At the r²SCAN level, BaW2P2 in I4/mmm shows an enthalpy of formation of -0.60 eV per atom.

At the PBEsol level, LuCo3B2 in P6/mmm shows an enthalpy of formation of -0.59 eV per atom.

At the r²SCAN level, MoMnRh2 in P4/mmm shows an enthalpy of formation of -0.30 eV per atom.

At the r²SCAN level, Ca2Sn in Pnma shows an enthalpy of formation of -0.77 eV per atom.

At the r²SCAN level, K2PbSnO3 in R3 shows an enthalpy of formation of -1.49 eV per atom.

In the lab, SeCl4 (C2/c) shows a formation enthalpy of -188.3 kJ/mol, or -0.3903 eV/atom (298 K). According to r²SCAN, selenium tetrachloride in I41/amd has an enthalpy of formation of -0.27 eV per atom.

At the r²SCAN level, Nd3LuN4 in P4/mmm shows an enthalpy of formation of -1.65 eV per atom.

According to HSE06, CaHg2B6O12 in C2 has an enthalpy of formation of -2.19 eV per atom.

According to r²SCAN, Mo2BH in Cmcm has an enthalpy of formation of -0.20 eV per atom.

According to PBE, BaHgGe2Se6 in C2 has an enthalpy of formation of -0.61 eV per atom.

At the r²SCAN level, ThPt3 in I4/mmm shows an enthalpy of formation of -1.06 eV per atom.

In experiments on CuAu3 (phase not stated), the formation enthalpy is -16.1 kJ/mol (298 K). At the r²SCAN level, L12-ordered CuAu3 shows an enthalpy of formation of -0.02 eV per atom.

According to r²SCAN, Li2MgPd3 in P-3m1 has an enthalpy of formation of -0.40 eV per atom.

According to r²SCAN, YbGa3 in P63/mmc has an enthalpy of formation of -0.49 eV per atom.

According to r²SCAN, Ni3Pt3SnTe2 in I4mm has an enthalpy of formation of -0.18 eV per atom.

At the HSE06 level, Ca3PbS4 in Pmmm shows an enthalpy of formation of -1.87 eV per atom.

In the lab, Nb2O5 (phase not stated) shows a formation enthalpy of -2.869 eV/atom (298 K). At the HSE06 level, niobium pentoxide in P2/m shows an enthalpy of formation of -2.71 eV per atom.

According to HSE06, CaCuP in P63/mmc has an enthalpy of formation of -0.96 eV per atom.

According to r²SCAN, DyRh2Bi in Fm-3m has an enthalpy of formation of -0.57 eV per atom.

According to r²SCAN, Mg2Co3Al2 in I4/mmm has an enthalpy of formation of -0.21 eV per atom.

At the r²SCAN level, CaZnNI in Pnma shows an enthalpy of formation of -0.98 eV per atom.

According to r2SCAN+rVV10, LiSn2Se3 in P-3m1 has an enthalpy of formation of -0.67 eV per atom.

According to r²SCAN, NiSi4P3 in Pmn21 has an enthalpy of formation of -0.21 eV per atom.

According to HSE06, Sr2ZnTeO6 in I4/m has an enthalpy of formation of -2.05 eV per atom.

At the PBEsol level, Na4AuHg in I422 shows an enthalpy of formation of -0.20 eV per atom.

At the PBEsol level, Hf3Zr3TcSb2 in P-62m shows an enthalpy of formation of -0.54 eV per atom.

According to r²SCAN, SrTlInGa2 in I-4m2 has an enthalpy of formation of -0.36 eV per atom.

At the PBEsol level, RuGaSb in F-43m shows an enthalpy of formation of -0.07 eV per atom.

According to r²SCAN, RbC4N3 in P-1 has an enthalpy of formation of 0.09 eV per atom.

According to r²SCAN, YMg3Bi3 in R3m has an enthalpy of formation of -0.51 eV per atom.

According to HSE06, Rb2Li2TiS4 in C222 has an enthalpy of formation of -1.51 eV per atom.

Experimentally, BiF3 (phase not stated) has a formation enthalpy of -2.356 eV/atom (298.15 K). At the r2SCAN+rVV10 level, bismuth trifluoride in P63/mmc shows an enthalpy of formation of -2.64 eV per atom.